Simulation summary

crystal	symmetry	system	method	remark	surface formation energy [J/m²]
Nb₅IrRh₄ intermetallic	P4/mmm	(1 1 0) slab, thickness t = 8.0 Å	GAM	doubtful: it includes the strain energy of another functional's geometry	2.77
WTiO4	P21212	(100) surface, 9.3 Å film	r2SCAN meta-GGA	-	1.25
SrCu₂SiS₄(1 0 0) surface	I4̄2m	thickness t = 15.3 Å	N12	doubtful: it includes the strain energy of another functional's geometry	0.34
Ca3PdGa3Ge2	P-62m	(10-10) surface, 6.0 Å film	DFT (PBEsol)	-	1.10
indium gallium aluminum oxide (InGa₂AlO₆)	R3̄	(112̄0) slab, thickness t = 7.8 Å	DFT-LDA	doubtful: it includes the strain energy of another functional's geometry	1.77
CoPt₂Ni intermetallic	P4/mmm	(1 1 0) slab, thickness t = 7.5 Å	r2SCAN meta-GGA	-	2.19
SrNi2P2	I4/mmm	(100) surface, 11.7 Å film	HSE06 hybrid DFT	doubtful: it includes the strain energy of another functional's geometry	0.99
ruthenium monoboride (RuB)	P6₃/mmc	(101̄0) slab, thickness t = 4.9 Å	r2SCAN meta-GGA	-	2.34
Ni₂CuIn₂ intermetallic	P3m1	(112̄0) slab, thickness t = 4.2 Å	r2SCAN meta-GGA	-	1.09
tantalum vanadium boride (TaVB₄)	P6/mmm	(112̄0) slab, thickness t = 4.6 Å	r²SCAN+D3(BJ)-ATM+SOC	-	3.30
Ru₂Ir₂CuAl₃ intermetallic	R3̄m	(101̄0) slab, thickness t = 6.1 Å	HSE06 hybrid DFT	doubtful: it includes the strain energy of another functional's geometry	2.82
Ir2Pt	Cmcm	(010) surface, 11.6 Å film	r²SCAN+rVV10	-	2.80